In experiments on PbSnS2 (teallite, Pnma), the density is 6.36 g/cm³ (measured specific gravity). At the r²SCAN+rVV10 level, PbSnS$_2$ in Pm, #6 shows a ρ$_{calc}$ of 6.477 g/cm3, a mean NN distance of 2.644 Å, a lattice constant a of 4.227 Å, a unit cell dimension b of 4.095 Å, a cell parameter along the c axis of 6.018 Å and a conventional-cell β of 106.3 deg.
At the r²SCAN level, Au3Ag3Sn2 in P-6m2 shows a ρ$_{calc}$ of 12.61 g/cm3, a mean NN distance of 2.945 Å, a lattice constant a of 6.065 Å, a cell parameter along the c axis of 4.761 Å and an average nearest-neighbor distance at the 12-coordinate Au site of 2.992 Å.
According to r²SCAN, Ni$_2$InCa$_2$ in Immm, #71 has a ρ$_{calc}$ of 4.980 g/cm3, a mean NN distance of 2.696 Å, a lattice constant a of 4.224 Å, a unit cell dimension b of 5.553 Å, a cell parameter along the c axis of 8.882 Å and an average nearest-neighbor distance at the 4-coordinate In site of 2.633 Å.
According to r²SCAN+D3(BJ), phosphorus trifluoride (PF$_3$) in Ama2, #40 (1 GPa) has a ρ$_{calc}$ of 2.356 g/cm3, a mean NN distance of 1.581 Å, a shortest P–neighbor distance in the first coordination shell of 1.580 Å and a distance from phosphorus to the furthest atom in its first coordination sphere of 1.584 Å.
According to r²SCAN, CoFeTiSi in F$\bar{4}$3m, #216 (biaxially strained by +1.5% in the (001) plane) has a ρ$_{calc}$ of 6.826 g/cm3, a mean NN distance of 2.471 Å, a shortest Ti–neighbor distance in the first coordination shell of 2.471 Å, a distance from titanium to the furthest atom in its first coordination sphere of 2.471 Å and a relative change in the (001) interplanar spacing of -1.696 %.
According to r²SCAN, Cd$_3$BeS$_4$ in P$\bar{4}$3m, #215 (biaxially strained by -0.5% in the (001) plane) has a ρ$_{calc}$ of 4.466 g/cm3, a mean NN distance of 2.296 Å, a shortest Cd–neighbor distance in the first coordination shell of 2.533 Å, a distance from cadmium to the furthest atom in its first coordination sphere of 2.535 Å and a relative change in the (001) interplanar spacing of 0.645 %.
According to r²SCAN, AuMn$_2$Ge in P4/mmm, #123 has a ρ$_{calc}$ of 9.791 g/cm3, a mean NN distance of 2.803 Å, a lattice constant a of 4.106 Å, a cell parameter along the c axis of 3.817 Å and an average nearest-neighbor distance at the 12-coordinate Au site of 2.837 Å.
According to HSE06, ordered Zn$_{0.8}$Hg$_{0.2}$Se$_{0.2}$Te$_{0.8}$ in I$\bar{4}$, #82 has a ρ$_{calc}$ of 6.056 g/cm3, a mean NN distance of 2.597 Å, a lattice constant a of 9.694 Å, a cell parameter along the c axis of 6.137 Å and an average nearest-neighbor distance at the 4-coordinate Zn site of 2.622 Å.
According to r²SCAN+D3(BJ), SbSeS in Cm, #8 has a ρ$_{calc}$ of 4.809 g/cm3, a mean NN distance of 2.421 Å, a lattice constant a of 11.11 Å, a unit cell dimension b of 3.956 Å, a cell parameter along the c axis of 7.854 Å and a conventional-cell β of 111.4 deg.
At the r²SCAN level, AuBa$_2$N in R$\bar{3}$m, #166 shows a ρ$_{calc}$ of 7.151 g/cm3, a mean NN distance of 2.933 Å, a lattice constant a of 4.064 Å, a cell parameter along the c axis of 23.65 Å and an average nearest-neighbor distance at the 3-coordinate Ba site of 2.779 Å.
According to r²SCAN, ordered BeZn$_{1.5}$Cd$_{0.5}$Se$_{0.5}$S$_{1.5}$Te in P1, #1 has a ρ$_{calc}$ of 4.803 g/cm3, a mean NN distance of 2.296 Å, a lattice constant a of 6.819 Å, a unit cell dimension b of 6.838 Å, a cell parameter along the c axis of 6.841 Å and an average bond length from Se to its 4 closest atoms of 2.427 Å.
At the r²SCAN level, Sn$_3$Pb$_2$BeTe$_6$ in C2/m, #12 shows a ρ$_{calc}$ of 6.669 g/cm3, a mean NN distance of 2.893 Å, a lattice constant a of 19.69 Å, a unit cell dimension b of 4.533 Å, a cell parameter along the c axis of 9.039 Å and a conventional-cell β of 107.5 deg.
According to r²SCAN, BiCdP in I2$_1$2$_1$2$_1$, #24 has a ρ$_{calc}$ of 7.050 g/cm3, a mean NN distance of 2.623 Å, a lattice constant a of 4.920 Å, a unit cell dimension b of 7.458 Å, a cell parameter along the c axis of 9.049 Å and an average nearest-neighbor distance at the 2-coordinate Bi site of 2.644 Å.
At the r²SCAN level, ordered GeS$_{0.4}$Se$_{0.6}$ in I4/mmm, #139 shows a ρ$_{calc}$ of 5.187 g/cm3, a mean NN distance of 2.688 Å, a lattice constant a of 3.918 Å, a cell parameter along the c axis of 27.70 Å and an average nearest-neighbor distance at the 6-coordinate Ge site of 2.770 Å.
According to HSE06, BaSiN$_2$ in I$\bar{4}$2d, #122 has a ρ$_{calc}$ of 5.607 g/cm3, a mean NN distance of 2.009 Å, a lattice constant a of 5.516 Å, a cell parameter along the c axis of 7.532 Å and an average nearest-neighbor distance at the 4-coordinate Ba site of 2.804 Å.
At the r²SCAN level, Al$_3$B$_2$N$_5$ in R3m, #160 shows a ρ$_{calc}$ of 3.309 g/cm3, a mean NN distance of 1.688 Å, a lattice constant a of 2.907 Å, a cell parameter along the c axis of 35.51 Å and an average distance from the N site to its first coordination shell of 1.763 Å.
At the r²SCAN level, LuCoH6 in R-3m shows a ρ$_{calc}$ of 7.145 g/cm3, a mean NN distance of 1.600 Å, a lattice constant a of 4.200 Å, a cell parameter along the c axis of 10.95 Å and an average nearest-neighbor distance at the 12-coordinate Lu site of 2.322 Å.
According to r²SCAN+D3(BJ), AlZnCl$_4$ in P$\bar{1}$, #2 has a ρ$_{calc}$ of 2.492 g/cm3, a mean NN distance of 2.171 Å, a lattice constant a of 6.503 Å, a unit cell dimension b of 6.505 Å, a cell parameter along the c axis of 8.797 Å and an average bond length from Zn to its 4 closest atoms of 2.446 Å.
At the r²SCAN level, Ti2Pd2Cu2InAl in P-4m2 shows a ρ$_{calc}$ of 8.010 g/cm3, a mean NN distance of 2.653 Å, a lattice constant a of 4.348 Å, a cell parameter along the c axis of 6.332 Å and an average nearest-neighbor distance at the 13-coordinate Cu site of 2.827 Å.
According to r²SCAN, Al$_4$Ga$_3$Ba in P4/mmm, #123 has a ρ$_{calc}$ of 4.488 g/cm3, a mean NN distance of 2.749 Å, a lattice constant a of 4.580 Å, a cell parameter along the c axis of 8.015 Å and an average nearest-neighbor distance at the 16-coordinate Ba site of 3.496 Å.
According to r²SCAN, RhPd3 in I4/mmm has a ρ$_{calc}$ of 11.87 g/cm3, a mean NN distance of 2.738 Å, a lattice constant a of 3.873 Å, a cell parameter along the c axis of 7.874 Å and an average nearest-neighbor distance at the 12-coordinate Pd site of 2.754 Å.
At the PBEsol level, Rb3OI in Pm-3m shows a ρ$_{calc}$ of 3.910 g/cm3, a mean NN distance of 2.997 Å, a lattice constant a of 5.535 Å and an average nearest-neighbor distance at the 2-coordinate Rb site of 2.768 Å.
According to r²SCAN, InCuZnZr in F$\bar{4}$3m, #216 has a ρ$_{calc}$ of 8.154 g/cm3, a mean NN distance of 2.809 Å, a lattice constant a of 6.486 Å and an average nearest-neighbor distance at the 8-coordinate Zn site of 2.809 Å.
According to r²SCAN, GaAl7P8 in P3m1 has a ρ$_{calc}$ of 2.560 g/cm3, a mean NN distance of 2.369 Å, a lattice constant a of 3.864 Å, a cell parameter along the c axis of 25.41 Å and an average nearest-neighbor distance at the 4-coordinate P site of 2.371 Å.